Computed values

rhombohedral TlMoAsS [R3m, rhombohedral] was studied in r2SCAN+rVV10, where its magnetic moment equals 0.00 μB per atom.